First-principles data

surface step SiHOC(CH₃)(CHC(CH₃)(O))* → SiOC(CH₃)(CHC(CH₃)(O))* + H* on the Mo(111) surface by harmonic transition-state theory on optB88-vdW//rev-vdW-DF2 (remark: the same calculation in rev-vdW-DF2 missed its lab check on barriers; the barrier may be far too high, as the path may not begin at the reactant's lowest pose) → log10 kf(200 °C) in s⁻¹ 9.9, log10 kf(300 °C) in s⁻¹ 10.5, log10 kf(400 °C) in s⁻¹ 11.0, log10 of the site-normalized backward rate constant in s⁻¹ at unit coverages, 300 °C 7.8
reaction Ru(EtCp)(dmpd)* + O* → Ru(cyclo[C(CHCH3)CHCHCHCH])(dmpd)* + OH* on Ru(0001) precovered with 7.5 O per nm², 1.59 nm² cell, dmpd: 2,4-dimethylpentadienyl by harmonic transition-state theory on optB88-vdW//rev-vdW-DF2 (remark: the same calculation in rev-vdW-DF2 missed its lab check on clean surfaces' barriers; the barrier may be too high, as the path starts above the reactants' lowest state; may be too fast, as any rise to the separated fragments isn't counted) → base-10 logarithm of the per-site forward rate constant in s⁻¹ at 200 °C and unit coverages -1.0, base-10 logarithm of the per-site forward rate constant in s⁻¹ at 300 °C and unit coverages 1.6, base-10 logarithm of the per-site forward rate constant in s⁻¹ at 400 °C and unit coverages 3.5
elementary step Rh(cyclo[CCHCHCHCH])(CH₂CHCHCH₂)(ads) → Rh(CH₂CHCHCH₂)(ads) + cyclo[CCHCHCHCH](ads) on the Rh(211) surface by harmonic transition-state theory on optB88-vdW//rev-vdW-DF2 (remark: the same calculation in rev-vdW-DF2 missed its lab check on barriers; no saddle, and the path may rise further) → log10 kf(200 °C) in s⁻¹ 7.2, log10 kf(300 °C) in s⁻¹ 8.2, log10 kf(400 °C) in s⁻¹ 8.9, log10 of the site-normalized backward rate constant in s⁻¹ at unit coverages, 300 °C 7.0
the reaction IrCp(CO)2* + H* → Ir(CO)2* + CpH* on Ir(211) by harmonic transition-state theory on r²SCAN+rVV10//rev-vdW-DF2 (remark: the same calculation in rev-vdW-DF2 missed its lab check on barriers; a pose with a barely broken bond is lower; the saddle is only one stage's, and another may be higher; DFT didn't follow the whole path) → base-10 logarithm of the per-site forward rate constant in s⁻¹ at 200 °C and unit coverages 0.3, base-10 logarithm of the per-site forward rate constant in s⁻¹ at 300 °C and unit coverages 2.6, base-10 logarithm of the per-site forward rate constant in s⁻¹ at 400 °C and unit coverages 4.3
the reaction CH2N* → HCN* + H* on Hf/N-terminated HfN(100) by harmonic transition-state theory on RPBE//rev-vdW-DF2 (remark: the program warned about an electronic state) → log10 kf(200 °C) in s⁻¹ 3.3, log10 kf(300 °C) in s⁻¹ 4.7, log10 kf(400 °C) in s⁻¹ 5.7, log10 of the site-normalized backward rate constant in s⁻¹ at unit coverages, 300 °C 5.4